Within PBE, LiNaH4N2 (#43) is found to have a theoretical energy band gap of 2.3 eV.